Calculated properties

Within DD-r²SCAN, the fluorine interstitial in m-HfO₂ (spin-polarized, total moment 1 μB at charge state 0 and 0 μB at charge state -1, not the lowest-energy structure but a metastable one at charge state 0) (remark: the host also self-traps holes; from an extrapolated curve; such barriers missed their lab check, and real ones can be far lower) is found to have a height of the crossing point above the initial-state minimum in the configuration coordinate diagram, hole capture at q = -1 of 0.01 eV.